| compound | space group | system | theory | remark | result |
|---|---|---|---|---|---|
| ordered MgS0.125Se0.875 | P3m1, No. 156 | - | HSE06 hybrid DFT | - | electron effective mass 0.22 m0 |
| Al8Pd | I4/mmm, No. 139 | - | SG4 | doubtful | DOS within ~0.2 eV of E_F 0.411 states/eV per atom |
| Au2ZnIn3 | Pn-3m | on the lattice of Au2Al3Zn | r2SCAN meta-GGA | doubtful | DOS within ~0.4 eV of E_F 0.313 states/eV per atom |
| Pt3PdLa4Si4 | P1, No. 1 | Cm ordered phase | PET-OMat-S (machine-learned potential) | - | volume 22.4 Å³/atom |